compound	system	functional	remark	log10 of the pseudo-first-order rate coefficient (s⁻¹) at 200 °C under 100 Pa of the co-reactant	log10 of the pseudo-first-order rate coefficient (s⁻¹) at 300 °C under 100 Pa of the co-reactant	log10 of the pseudo-first-order rate coefficient (s⁻¹) at 400 °C under 100 Pa of the co-reactant
gas-phase reaction Co(iPr-amd)2 + H2 → CoH(iPr-amd) + HiPr-amd	iPr-amd: N,N'-diisopropylacetamidinato	transition-state theory on r2SCAN-D4//PBE0-D3(BJ)	not checked against measurements; the saddle lies below the separated products; oxidative addition wasn't searched	-4.4	-2.0	-1.2